{"formula": "ScB5N6", "sg": "P3m1", "case": "on the lattice of AlB5N6", "xc": "PBE", "remark": "doubtful", "N(E) within ~0.4 eV of EF [states/eV per atom]": 0.103}